Simulation summary

r²SCAN gives a nanosheet of Hf2 S4 Te2 Zr1 in C2/m (1-layer-thick film) an electron affinity of 5.03 eV. HSE06@PBE gives a nanosheet of S1 Se1 W1 in R3m (3 ML) (remark: doubtful) an electron affinity of 2.97 eV.